* Nb2WMo6 (100) surface (C2/m), film thickness 12.1 Å: MACE-MPA-0 (machine-learned potential) surface energy per unit area 3.16 J/m2
* YbZnPb (P63mc), (10-10) surface, 16.3 Å film: DFT (LDA) (remark: doubtful: it includes the strain energy of another functional's geometry) surface energy per unit area 1.28 J/m2
* InAl6P4As3 (R3m): SOGGA computed largest energy gap near the Fermi level 1.021 eV, computed occupied-unoccupied gap 1.021 eV
* Mg4Ti2SiGeN8 (Pm): PET-OMat-S+D3(BJ) (machine-learned potential) v_t (polycrystal) 4.438 km/s, θ_D from the mean sound velocity 649.5 K